amorphous 1:3:6 indium-gallium-zinc oxide, Zn atom (bonded to 4 O at 1.90 to 2.00 Å), quenched structure 8, no defects by r²SCAN (remark: such values missed their lab check; a learned potential made the glass) → C_Q(⁶⁷Zn) -15.4 MHz, asymmetry parameter η of the electric field gradient tensor 0.66